Simulation summary

orthorhombic Sc4As3Te (space group Cmmm); DFT (r2SCAN); calculated band gap with spin-orbit coupling: 0.00 eV
triclinic Pt2CuF12 (space group P-1); r²SCAN+rVV10; calculated band gap with spin-orbit coupling: 0.00 eV